Computed values

Task: estimate the HSE06 result for F on O's site next to Li on Ga's site in beta-Ga2O3 [C2/m] (charge 0, spin 1/2, on the Ga site with 4 O at a mean 1.84 Å and the O site with 3 Ga at a mean 1.91 Å, about C1 symmetry, nucleus: Ga with 4 O at 1.82 to 1.89 Å, 1.89 Å from the atom with the most spin) (remark: the isotropic part lacks core polarization).
Answer: principal ⁶⁹Ga hyperfine value (smallest in size) -78.5 MHz, principal ⁶⁹Ga hyperfine value (middle in size) -81.4 MHz and principal ⁶⁹Ga hyperfine value (largest in size) -83.8 MHz

Task: estimate the HSE06 result for the point defect Pd_{Ga} in hexagonal GaN (charge -1, spin 1, about Cs symmetry, nucleus: Ga with 4 N at 1.91 to 1.97 Å, 3.2 Å from the atom with the most spin, mean of 2 alike) (remark: the isotropic part lacks core polarization).
Answer: principal ⁶⁹Ga hyperfine value (smallest in size) -13.7 MHz, principal ⁶⁹Ga hyperfine value (middle in size) -14.3 MHz and principal ⁶⁹Ga hyperfine value (largest in size) -15.6 MHz

Q: What does HSE06 give for the O_{As}–Te_{As} pair in zincblende AsGa [F-43m, No. 216] (charge +1, spin 1/2, about C1 symmetry, nucleus: Ga with 4 As at 2.45 Å, 4.05 Å from the atom with the most spin, the lower in isotropic coupling's size of 2 such) (remark: this charge is never the stable one; the isotropic part lacks core polarization)?
A: The principal ⁶⁹Ga hyperfine value (smallest in size) is 114 MHz, the principal ⁶⁹Ga hyperfine value (middle in size) is 116 MHz and the principal ⁶⁹Ga hyperfine value (largest in size) is 131 MHz.